r2SCAN+rVV10 gives a t-HfO2 (110) slab in vacuum (P42/nmc, 8 cation layers) (indexed on a 3.6 × 3.6 × 5.2 Å cell, in-plane lattice relaxed, with areas as cut, bare) (remark: not checked against measurements) a mean bond length in cation layer 1 (counted from the surface, mean of both faces) of 2.045 Å, a mean bond length in cation layer 2 (counted from the surface, mean of both faces) of 2.120 Å, a mean bond length in cation layer 3 (counted from the surface, mean of both faces) of 2.148 Å and a mean bond length in cation layer 4 (counted from the surface, mean of both faces) of 2.146 Å.
r2SCAN+rVV10 predicts that a substrate-free ZrO2 film with a thickness of 8 cation layers, cut parallel to the (101) plane of the polar Pca21 crystal (polar axis c, at -1.5% biaxial strain, bare, faces named by its polarization as cut) (remark: not checked against measurements; the film left that phase as it relaxed, and what it became depends on the search) has a mean bond length in cation layer 1 (counted from the polarization's positive face) of 2.092 Å, a mean bond length in cation layer 2 (counted from the polarization's positive face) of 2.113 Å, a mean bond length in cation layer 3 (counted from the polarization's positive face) of 2.166 Å, a mean bond length in cation layer 4 (counted from the polarization's positive face) of 2.138 Å, a mean bond length in cation layer 5 (counted from the polarization's positive face) of 2.138 Å and a mean bond length in cation layer 6 (counted from the polarization's positive face) of 2.166 Å.
r2SCAN+rVV10 gives a slab model of the monoclinic Hf0.5Zr0.5O2 (110) surface (P21/c, free-standing, 8 cation layers) (Hf and Zr in alternate planes, at +3% biaxial strain, bare) (remark: not checked against measurements) a mean bond length in cation layer 1 (counted from the surface, mean of both faces) of 2.086 Å, a mean bond length in cation layer 2 (counted from the surface, mean of both faces) of 2.141 Å, a mean bond length in cation layer 3 (counted from the surface, mean of both faces) of 2.137 Å and a mean bond length in cation layer 4 (counted from the surface, mean of both faces) of 2.147 Å.